DFT results

HISS run on Si dangling bond (backed by one Ge, one O and one Si) with P in place of the Si near the interface of SiO2 on Si0.5Ge0.5(001) strained to Si, located in Si₀.₅Ge₀.₅, interface 2 at a distance of 0.7 Å (remark: one site in one model; shallow levels aren't counted) finished: stable charge state q for EF anywhere in the Si₀.₅Ge₀.₅ band gap = 0.00 e